Simulation summary

a Si vacancy near the interface of HfO2/SiO2 on Si(001), 3.0 Å into the Si from interface 1, the upper (001) face of Si against SiO2 by TASK (remark: one site in one model; one charge is only metastable; a nearby site is lower; a lower state of another sort isn't counted; the same calculation in HSE06 missed its lab check) → defect level (+1/0) above E_V of silicon -0.15 eV